DFT results

Task: estimate the DD-r²SCAN result for the Si–Si complex (SiHf–SiHf) in monoclinic HfO2 [P21/c] (in its lowest form at each charge) (remark: not checked against measurements).
Answer: relaxation volume in charge state 0 -1.4 Å³, slope of the defect formation energy versus biaxial strain in the (001) plane (tensile positive) for charge state 0 192 meV/% and strain derivative of the defect formation energy under uniaxial tension along [100], charge state 0 -39 meV/%

Q: What does DD-r²SCAN give for the Ca–Ga complex (Ca(Ga)–Ga(i)) in GaN (in its lowest form at each charge) (remark: not checked against measurements)?
A: The relaxation volume in charge state 0 is 29.3 Å³, the slope of the defect formation energy versus biaxial strain in the (001) plane (tensile positive) for charge state 0 is -394 meV/%, the strain derivative of the defect formation energy for uniaxial stress along [100] (tensile strain positive), charge state 0, minimum over defect orientations is -190 meV/% and the dE_f/dε for uniaxial stress ∥ [100] (ε > 0 in tension, q = 0, max. over orientations) is -78 meV/%.

Task: estimate the HSE06 result for the Mg–Sn complex (MgIn–SnIn) in cubic In2O3 (in its lowest form at each charge) (remark: not checked against measurements).
Answer: relaxation volume of the defect with charge +1, electron chemical potential at the VBM -5.8 Å³ and relaxation volume for q = +1, EF at the CBM 0.1 Å³

Task: estimate the GGA-PBEsol result for the Cl–vacancy complex (ClO–VO) in hexagonal GeO2 (in the lowest form on its migration path) (remark: the pair may not be bound; a rival form or path lies close; depends on the cell's size; not checked against measurements).
Answer: relaxation volume of the defect with charge +3, electron chemical potential at the VBM -0.7 Å³ and relaxation volume for q = +3, EF at the CBM 14.3 Å³

Task: estimate the HSE06 result for the Cl–Ga complex (ClO–GaZr) in monoclinic ZrO2 (in its lowest form at each charge) (remark: not checked against measurements).
Answer: relaxation volume in charge state 0 6.6 Å³, slope of the defect formation energy versus biaxial strain in the (001) plane (tensile positive) for charge state 0 -33 meV/% and strain derivative of the defect formation energy under uniaxial tension along [100], charge state 0 -27 meV/%

Task: estimate the HSE06 result for Al on C's site next to Al on C's site in C [Fd-3m] (in its lowest form at each charge) (remark: the pair may not be bound).
Answer: relaxation volume of the defect with charge -1, electron chemical potential at the VBM 17.8 Å³, relaxation volume for q = -1, EF at the CBM 16.9 Å³, biaxial strain coefficient of the defect formation energy ((001) plane, tensile positive), lowest value over all orientations, charge state -1, Fermi energy at the valence-band edge -976 meV/%, maximum dE_f/dε over defect orientations for biaxial tensile strain in the (001) plane, q = -1, EF at the VBM -807 meV/%, strain sensitivity of the defect formation energy under [110] uniaxial tensile stress, signed minimum over orientations (q = -1, Fermi level at VBM) -505 meV/% and max. dE_f/dε over orientations (uniaxial stress ∥ [110], tensile ε > 0, q = -1, EF = E_VBM) -294 meV/%

Task: estimate the HSE06 result for the Si–Si complex (SiAl–SiAl) in theta-Al2O3 (in its lowest form at each charge) (remark: not checked against measurements).
Answer: relaxation volume in charge state 0 -1.8 Å³, slope of the defect formation energy versus biaxial strain in the (001) plane (tensile positive) for charge state 0 85 meV/% and strain derivative of the defect formation energy under uniaxial tension along [100], charge state 0 -78 meV/%

Task: estimate the r²SCAN result for the N–vacancy complex (N(i)–Vac(Al)) in HfAl [Cmcm] (in a hole beside the vacant site).
Answer: relaxation volume in a 192-site supercell -2.2 Å³, separation between the defect atom and its nearest Al neighbour 2.08 angstrom and d(N–vac) 2.09 angstrom